## amorphous InGaZnO4 (cooled at 3 K/ps), In atom (bonded to 6 O at 2.04 to 2.37 Å), defect-free, quenched sample 1
HSE06 on r2SCAN geometries results
remark: such values missed their lab check, which had only other elements; a learned potential made the glass; the sign means little, as η is near 1
¹¹⁵In quadrupolar coupling constant C_Q: 171 MHz